Simulation summary

r²SCAN+SOC run on N3 O1 Zr4 in Cmmm finished: DOS within ~0.2 eV of EF = 0.350 states/eV per atom
r2SCAN meta-GGA run on anti-ThCr2Si2-type Gd2BiO2, uniaxial [001] strain of -0.5% finished: DOS within ~0.2 eV of EF = 0.127 states/eV per atom, spin polarization near EF = -3.10 %, highest spin moment of any atom = 6.913 μB, E_strained − E_unstrained = 0.179 meV atom⁻¹, uniaxial normal stress (compression negative) = -0.520 GPa
mBEEF run on MnRuNiAl in F-43m finished: DOS within ~0.2 eV of EF = 0.474 states/eV per atom, Fermi-surface average of vF = 1.912 10⁵ m/s, spin polarization near EF = 74.32 %, highest spin moment of any atom = 3.493 μB
DFT (PBEsol) run on Bi1 La1 Zr1 in P4/nmm finished: DOS within ~0.2 eV of EF = 1.021 states/eV per atom, Voigt–Reuss–Hill shear modulus = 27.40 GPa, Hill-averaged Young's modulus = 73.14 GPa, second-order elastic constant C11 = 94.03 GPa, second-order elastic constant C12 = 70.48 GPa, second-order elastic constant C13 = 52.48 GPa
mBEEF run on Se3 Ta2 in P2_1/m, ε_biax = +2.4% in the (100) plane finished: DOS within ~0.2 eV of EF = 0.426 states/eV per atom
OFR2 run on Ta3Nb2N5 in P-6m2 finished: DOS within ~0.2 eV of EF = 0.055 states/eV per atom
r²SCAN+D3(BJ) run on Hf1 S2 Se2 Te2 Zr2 in Cm, +2.4% biaxial strain in (001), no Poisson relaxation finished: DOS within ~0.2 eV of EF = 0.052 states/eV per atom, E_strained − E_unstrained = 6.707 meV atom⁻¹, direction-averaged in-plane stress σip (positive for tension) = 1.597 GPa
LAK run on P2 Rh1 Ru1 Sr1 in I-4m2 finished: DOS within ~0.2 eV of EF = 0.293 states/eV per atom
v2-sregTM run on Ca1 Cu4 In1 in F-43m, uniaxial [001] strain of -0.75% finished: DOS within ~0.2 eV of EF = 0.469 states/eV per atom
BEEF-vdW run on As1 Ta2 in P-62m finished: DOS within ~0.2 eV of EF = 0.494 states/eV per atom
DFT (PBEsol) run on Mn1 Ru2 Ti1 in P4/mmm finished: DOS within ~0.2 eV of EF = 0.537 states/eV per atom, Fermi-surface average of vF = 4.290 10⁵ m/s, spin polarization near EF = 54.64 %, Voigt–Reuss–Hill shear modulus = 118.0 GPa, Hill-averaged Young's modulus = 303.3 GPa, second-order elastic constant C11 = 404.0 GPa
SG4 run on Al1 As2 N1 Sb2 in P3m1 finished: DOS within ~0.2 eV of EF = 0.291 states/eV per atom
WC run on Ag1 Cd1 in I4_1/amd, at the lattice parameters of AuAg finished: DOS within ~0.2 eV of EF = 0.279 states/eV per atom, Fermi-surface average of vF = 13.47 10⁵ m/s
HSE06 hybrid DFT run on Hf2 N1 Ta1 Ti1 in P4/mmm finished: DOS within ~0.2 eV of EF = 0.404 states/eV per atom
TM run on Ge1 Sc3 Se2 in Immm, uniaxial [100] strain of +1.5% finished: DOS within ~0.2 eV of EF = 0.329 states/eV per atom, E_strained − E_unstrained = 1.449 meV atom⁻¹, uniaxial normal stress (compression negative) = 1.826 GPa
BEEF-vdW run on Nb2Ti2GeSi in P4mm finished: DOS within ~0.2 eV of EF = 0.666 states/eV per atom